1. N2O(ads) → NO(ads) + N(ads) on Me-amd-precovered (2.5 nm⁻²) Rh(111), 1.57 nm² cell, Me-amd: N,N'-dimethylacetamidinate: optB88-vdW//rev-vdW-DF2 (remark: the same calculation in rev-vdW-DF2 missed its lab check on clean surfaces' barriers; the clean surface's cell may differ in width) ΔETS relative to the clean surface (gas-phase reference for both) -0.31 eV